formula & symmetry & system & theory & remark & theoretical E_gap [eV] \\
\hline
(010)-oriented monoclinic ScGaN2 surface & C2/m & 7.7 Å slab & hybrid DFT (HSE06) & doubtful: the cell's symmetry or starting geometry may have kept it from a lower structure & 1.35 \\
orthorhombic TiCoP & Pnma & - & PBEsol+DMFT & - & 0.00 \\
AuSnSb & P213 & - & DFT (r2SCAN) & - & 0.00 \\
trigonal BaMnP2Se8 & P-3 & - & r2SCAN+rVV10 & doubtful: the gap is so narrow that the bands may be crossed or inverted & 0.08 \\
(10-10)-oriented trigonal Na6OTe2 surface & P-3m1 & 5.9 Å slab & HSE12s & - & 1.49 \\
(11-20)-oriented trigonal SrInAlGe2 surface & P3m1 & 8.7 Å slab & hybrid DFT (HSE06) & - & 0.37 \\
Sc2SiSe & R-3m & (11-20) surface, 3.8 Å film & HSE12s & - & 0.92 \\
(010)-oriented monoclinic K2BeO2 surface & P21/c & 5.7 Å slab & HSEsol & - & 2.93 \\
VMoSi & - & (10-10)-cut slab, approximately 12 Å thick, indexed in the ordered unit cell, with Nb on the outermost V sites & DFT (PBEsol) & - & 0.00 \\
monoclinic Sb3AsSe6 & P21/m & - & HSE06+D3 & - & 0.36 \\
(110)-oriented tetragonal MgSc2Mn surface & P4/mmm & 6.7 Å slab & hybrid DFT (HSE06) & - & 0.00 \\
(001)-oriented orthorhombic RuNi4 surface & Immm & 18.6 Å slab & DFT (PBEsol) & - & 0.00 \\